DFT results

r2SCAN molecular dynamics gives the recoil ejection of F from the surface of fluorinated bixbyite In2O3(111), 3.4 bridge-bonded F per nm² (kick along the outward normal to the F atom, which has 3 F-In bonds to the surface and lies 0.32 Å below the highest atom, 1.78 nm² cell at 0 K) (remark: not checked against measurements) a threshold recoil energy of 5.95 eV and a ratio of the recoil energy threshold to the removal energy with atoms held fixed of 1.03.
r2SCAN molecular dynamics predicts that the recoil ejection of Al from the surface of fluorinated α-Al2O3(0001) (terminal F 5.1 nm⁻², bridging F 5.1 nm⁻²) (kick along the outward normal to the Al atom, which has 5 Al-O and 1 Al-F bonds to the surface and lies 3.24 Å below the highest atom, 1.37 nm² cell at 0 K) (remark: not checked against measurements; it probably comes clear as an ion, and the cost of making it neutral is counted; it probably has to squeeze past another atom) has a threshold recoil energy of 24.6 eV and a ratio of the recoil energy threshold to the removal energy with atoms held fixed of 1.47.
r2SCAN molecular dynamics predicts that the recoil ejection of F from the surface of (100) surface of molybdenum, initially bare, with 5.1 fluorine atoms added per square nanometer (kick along the outward normal to the F atom, which has 2 F-Mo bonds to the surface and is outermost, 0.79 nm² cell at 0 K) (remark: this method missed its lab check on differences between elements' cohesive energies; the fragment may still share charge with the slab where its flight was stopped; r2SCAN probably overstates the slab's magnetism) has a threshold recoil energy of 5.83 eV and a ratio of the recoil energy threshold to the removal energy with atoms held fixed of 1.02.